First-principles data

Compound  Case  Functional  Remark  Thermochemical threshold at 0 K [eV]
gas-phase dissociative ionization e⁻ + Sn(MeCp)2 → Sn(MeCp) + MeCp⁺ + 2 e⁻  -  r²SCAN-D4//ωB97X-D3(BJ)  not checked against measurements; a ground state's spin is unsure  10.35
gas-phase dissociative ionization e⁻ + TeMe(NEt2) → Te(NEt2) + CH3⁺ + 2 e⁻  -  PBE0-D3(BJ)//ωB97X-D3(BJ)  not checked against measurements  12.00
gas-phase dissociative electron attachment e⁻ + Co(CO)2(NO)(SMe2) → Co(CO)(NO)(SMe2)⁻ + CO  -  ωB97M-V//ωB97X-D3(BJ)  not checked against measurements; spin-contaminated  0.56
the gas-phase ion-pair formation e⁻ + WF5(OH) → WF5⁺ + OH⁻ + e⁻  -  CCSD(T)//ωB97X-D3(BJ)  not checked against measurements  11.45
gas-phase dissociative electron attachment e⁻ + Te(NHMe)(NEtMe) → Te(NEtMe)⁻ + NHMe  -  ωB97M-V//ωB97X-D3(BJ)  not checked against measurements  0.33
the gas-phase dissociative electron attachment e⁻ + MnCp(CO)2(PH3) → Mn(CO)2(PH3) + Cp⁻  -  r²SCAN-D4//ωB97X-D3(BJ)  not checked against measurements; the double hybrid and the other functionals disagree  3.01
gas-phase ion-pair formation e⁻ + YH(OiPr)2 → YH(OiPr)⁺ + OiPr⁻ + e⁻  -  B2GP-PLYP-D3(BJ)//ωB97X-D3(BJ)  not checked against measurements  8.90
the gas-phase ion-pair formation e⁻ + SiF2(NMe2) → SiF2⁻ + NMe2⁺ (rearranged) + e⁻  -  PBE0-D3(BJ)//ωB97X-D3(BJ)  not checked against measurements  7.55
gas-phase dissociative electron attachment e⁻ + YH(tBu)2 → YH(tBu) + tBu⁻  -  r²SCAN-D4//ωB97X-D3(BJ)  not checked against measurements  2.47
gas-phase dissociative ionization e⁻ + AlMe2(iPr-amd) → AlMe(iPr-amd) + CH3⁺ + 2 e⁻  iPr-amd: N,N'-diisopropylacetamidinato  PBE0-D3(BJ)//ωB97X-D3(BJ)  not checked against measurements  13.52
the gas-phase ion-pair formation e⁻ + TiCl4(py) → TiCl3(py)⁺ + Cl⁻ + e⁻  py: pyridine  PBE0-D3(BJ)//ωB97X-D3(BJ)  not checked against measurements  6.38
the gas-phase dissociative ionization e⁻ + MoCl5(hmds) → MoCl5 + hmds⁺ (rearranged) + 2 e⁻  hmds: bis(trimethylsilyl)amido  B2GP-PLYP-D3(BJ)//ωB97X-D3(BJ)  not checked against measurements  7.69
gas-phase dissociative electron attachment e⁻ + SbCl3(NHMe2) → SbCl2(NHMe2)⁻ + Cl  -  ωB97M-V//ωB97X-D3(BJ)  not checked against measurements  1.57
gas-phase dissociative electron attachment e⁻ + MnCp(CO)(SMe2) → Mn(CO)(SMe2)⁻ (rearranged) + Cp  -  B2GP-PLYP-D3(BJ)//ωB97X-D3(BJ)  not checked against measurements; spin-contaminated  0.63
the gas-phase dissociative electron attachment e⁻ + GaCl2(hfac) → GaCl(hfac)⁻ + Cl  hfac: hexafluoroacetylacetonato  r²SCAN-D4//ωB97X-D3(BJ)  not checked against measurements  1.33
gas-phase dissociative electron attachment e⁻ + TeH(NHtBu) → TeH⁻ + NHtBu  -  B2GP-PLYP-D3(BJ)//ωB97X-D3(BJ)  not checked against measurements  0.01
the gas-phase dissociative ionization e⁻ + SeH(OSiMe3) → SeH + OSiMe3⁺ (rearranged) + 2 e⁻  -  ωB97M-V//ωB97X-D3(BJ)  not checked against measurements  8.58
the gas-phase ion-pair formation e⁻ + NbCl5(NHMe2) → NbCl4(NHMe2)⁺ + Cl⁻ + e⁻  -  PBE0-D3(BJ)//ωB97X-D3(BJ)  not checked against measurements  6.56
gas-phase ion-pair formation e⁻ + Mg(NHMe)(NEtMe) → Mg(NEtMe)⁻ + NHMe⁺ (rearranged) + e⁻  -  ωB97M-V//ωB97X-D3(BJ)  not checked against measurements  8.03
gas-phase dissociative electron attachment e⁻ + ScH(NEtMe)2 → Sc(NEtMe)2⁻ + H  -  PBE0-D3(BJ)//ωB97X-D3(BJ)  not checked against measurements  2.55
gas-phase dissociative electron attachment e⁻ + SbMe2(NEt2) → SbMe2 + NEt2⁻  -  ωB97M-V//ωB97X-D3(BJ)  not checked against measurements  1.51
dissociative electron attachment to gas-phase WCl5(NH2) yielding WCl4(NH2)⁻ + Cl  -  CCSD(T)//ωB97X-D3(BJ)  not checked against measurements; some of this molecule's thresholds have a large triples correction  -1.09
gas-phase dissociative ionization e⁻ + Te(NH2)(NEt2) → Te(NEt2) + NH2⁺ + 2 e⁻  -  r²SCAN-D4//ωB97X-D3(BJ)  not checked against measurements  13.05
the gas-phase dissociative ionization e⁻ + SnF4(NH3) → SnF4 + NH3⁺ + 2 e⁻  -  CCSD(T)//ωB97X-D3(BJ)  not checked against measurements  11.30
gas-phase dissociative electron attachment e⁻ + CoH(iPr-amd) → CoH⁻ + iPr-amd  iPr-amd: N,N'-diisopropylacetamidinato  B2GP-PLYP-D3(BJ)//ωB97X-D3(BJ)  not checked against measurements; a ground state's spin is unsure  3.54
gas-phase dissociative electron attachment e⁻ + GeCpMe3 → GeCpMe2⁻ + CH3  -  B2GP-PLYP-D3(BJ)//ωB97X-D3(BJ)  not checked against measurements  1.64
gas-phase dissociative electron attachment e⁻ + Zr(vinyl)(NMe2)3 → Zr(vinyl)(NMe2)2⁻ + NMe2  -  B2GP-PLYP-D3(BJ)//ωB97X-D3(BJ)  not checked against measurements  3.70
gas-phase dissociative electron attachment e⁻ + TeH(OtBu) → Te(OtBu)⁻ + H  -  PBE0-D3(BJ)//ωB97X-D3(BJ)  not checked against measurements  0.75
gas-phase dissociative ionization e⁻ + VCl3(OSiMe3) → VCl2(OSiMe3) + Cl⁺ + 2 e⁻  -  r²SCAN-D4//ωB97X-D3(BJ)  not checked against measurements  16.59
gas-phase dissociative ionization e⁻ + As(NHMe)3 → As(NHMe)2⁺ + NHMe + 2 e⁻  -  B2GP-PLYP-D3(BJ)//ωB97X-D3(BJ)  not checked against measurements  8.55
gas-phase ion-pair formation e⁻ + Co(CO)2(NO)(thf) → Co(CO)(NO)(thf)⁻ (as loosely held pieces) + CO⁺ + e⁻  thf: tetrahydrofuran  r²SCAN-D4//ωB97X-D3(BJ)  not checked against measurements  14.72
gas-phase EI fragmentation MoO2Cl2(OH2) + e⁻ → [MoO2Cl(OH2)]⁺ + Cl + 2e⁻  -  CCSD(T)//ωB97X-D3(BJ)  not checked against measurements; some of this molecule's thresholds have a large triples correction  11.30